## Mo/o-Hf$_{0.5}$Zr$_{0.5}$O$_2$/Mo stack in short circuit ((001)-oriented Pca2_1 film, (110)-oriented metal), 8 cation planes thick, ordered alloy, bcc Mo strained to fit the film, abrupt single-domain model, polarization counted from cubic fluorite, with Al in place of all the outermost cations and 1/2 O removed for each outermost cation at its top interface
LDA on r2SCAN+rVV10 geometries results
remark: not checked against measurements; such voltages were far off in lab checks, mostly with the wrong sign
V$_{bi}$ at D = 0 (top electron barrier minus bottom): 0.39 V